{"formula": "RbZnAlBr6", "sg": "P312", "xc": "DFT-r2SCAN", "static dielectric constant": 7.3}
{"formula": "ZnTe", "case": "+2.25% shear deformation between [001] and [110]", "xc": "DFT-PBEsol", "remark": "doubtful", "static dielectric constant": 11.5, "observed": "unstrained ZnTe (cubic, F-43m): static permittivity 10 (unclamped)"}
{"formula": "CuYCl4", "sg": "I-4", "xc": "DFT-PBEsol", "remark": "doubtful: it relaxed to a cell whose proportions differ from the given one's by over 8%", "static dielectric constant": 5.8}
{"formula": "BeMg3Te4", "sg": "Cm", "case": "uniaxially strained by -1.5% along [010], zero transverse strain", "xc": "DFT-PBEsol", "static dielectric constant": 8.4}
{"formula": "CsGaH4", "sg": "F-43m", "xc": "DFT-r2SCAN", "static dielectric constant": 5.1}
{"formula": "K2O", "sg": "Pnma", "xc": "DFT-PBEsol", "static dielectric constant": 11.9, "observed": "K2O (Fm-3m): static permittivity 16 (at 450 MHz)"}
{"formula": "Sr2H2BrI", "sg": "P4mm", "xc": "DFT (LDA)", "static dielectric constant": 9.0}
{"formula": "WTeO6", "sg": "R-3", "xc": "DFT-PBEsol", "remark": "doubtful: two programs disagree under PBEsol", "static dielectric constant": 32.9}